Relaxed structures from a DFT study of the aqueous cleavage of the Ge-Ge bond of GeH2(GeH3)-GeH3 (a cluster model of germanium) by OH⁻; 4 further explicit waters

They can include metastable forms and fragments. Learned potentials proposed many of the starting structures.

The reactants' complex (3 Ge, 17 H and 5 O atoms, charge -1, singlet), relaxed in B3LYP-D4 in a continuum of water:
25
pbc="F F F"
Ge 0.146 1.001 2.698
Ge -1.525 0.116 1.163
Ge -2.508 1.907 -0.163
O 2.169 -1.123 -0.741
O 1.344 1.292 -1.184
O 1.685 -2.319 1.539
O 0.408 -2.305 -2.225
O -0.588 0.225 -2.903
H 0.598 -0.056 3.727
H 1.391 1.495 1.934
H -0.441 2.2 3.475
H -0.906 -0.968 0.259
H -2.648 -0.56 1.985
H -3.455 1.359 -1.251
H -3.329 2.834 0.761
H -1.423 2.762 -0.847
H 3.081 -1.272 -1.03
H 1.709 0.358 -0.978
H 0.994 1.617 -0.341
H 1.887 -1.85 0.662
H 0.773 -2.067 1.743
H 1.133 -1.878 -1.641
H -0.173 -2.768 -1.604
H 0.024 0.716 -2.308
H -0.344 -0.713 -2.73

The products' complex (3 Ge, 17 H and 5 O atoms, charge -1, singlet), relaxed in B3LYP-D4 in a continuum of water:
25
pbc="F F F"
Ge 0.824 2.452 1.368
Ge 1.452 1.143 -0.6
Ge 1.055 -1.814 2.236
O 0.017 0.385 -1.327
O -0.87 1.414 -3.557
O -2.168 0.576 0.065
O -2.531 -2.173 -0.404
O 0.033 -2.199 -1.549
H -0.101 1.653 2.31
H 0.069 3.738 0.96
H 2.064 2.885 2.185
H 2.473 0.04 -0.211
H 2.133 2.068 -1.648
H 2.013 -0.71 2.713
H 1.735 -2.64 1.129
H -0.231 -1.181 1.692
H -1.555 2.045 -3.292
H 0.715 -2.741 3.419
H -0.519 1.035 -2.684
H -1.292 0.534 -0.456
H -1.898 0.733 0.982
H -1.645 -2.308 -0.813
H -2.513 -1.217 -0.169
H 0.078 -1.184 -1.459
H 0.66 -2.534 -0.891

An intermediate (3 Ge, 17 H and 5 O atoms, charge -1, singlet), relaxed in B3LYP-D4 in a continuum of water:
25
pbc="F F F"
Ge 1.456 -3.142 -0.727
Ge -0.719 -2.754 0.299
Ge 1.303 0.894 1.849
O -1.012 -0.937 0.296
O -3.018 1.004 0.404
O 0.608 2.487 -1.412
O -0.439 0.067 -2.182
O -1.257 3.212 0.511
H 1.512 -2.427 -2.093
H 2.574 -2.581 0.172
H 1.696 -4.649 -0.945
H -1.909 -3.286 -0.518
H -0.813 -3.225 1.765
H 2.463 0.795 2.946
H 0.684 2.254 2.444
H 2.222 1.66 0.773
H -0.307 -0.468 0.831
H -2.435 1.796 0.443
H -2.386 0.252 0.374
H 0.263 1.615 -1.73
H 1.299 2.248 -0.767
H 0.245 -0.528 -2.527
H -0.67 -0.313 -1.296
H -0.626 3.005 -0.222
H -0.736 3.021 1.311
